| Crystal | Method | Shortest bond from adsorbate Cu to surface Al [Å] | Shortest bond from adsorbate Cu to surface Cu [Å] | Longest Cu-C bond length within the adsorbate [Å] | C-H bond length within the adsorbate [Å] | C-C bond length within the adsorbate [Å] |
|---|---|---|---|---|---|---|
| Cu(C2H4) adsorbed on Al/Cu-terminated θ-CuAl2(101) | rev-vdW-DF2 | 2.47 | 2.57 | 2.19 | 1.09 | 1.37 |